First-principles data

SrMn4Cm3O12 in Pm | r2SCAN+U | calculated E_CBM − E_VBM in the gapped spin channel 3.19 eV
rhombohedral MgCrV3S8 in R3m, no. 160 | r2SCAN meta-GGA | calculated E_CBM − E_VBM in the gapped spin channel 1.07 eV
monoclinic In3Cr2Cl7 in C2/m, no. 12 | r2SCAN+U+rVV10 | calculated E_CBM − E_VBM in the gapped spin channel 3.31 eV
NaNi(CO3)2 in R-3 | r2SCAN+U | calculated E_CBM − E_VBM in the gapped spin channel 4.16 eV
cubic Ra2YIrO6 in Fm-3m, no. 225 | r2SCAN meta-GGA | calculated E_CBM − E_VBM in the gapped spin channel 3.37 eV
tetragonal Fr2CuBrCl3 in I4mm, no. 107 | r2SCAN+rVV10 | calculated E_CBM − E_VBM in the gapped spin channel 3.90 eV
trigonal Na2IrBr6 in P-31m, no. 162 | r2SCAN+rVV10 | calculated E_CBM − E_VBM in the gapped spin channel 2.22 eV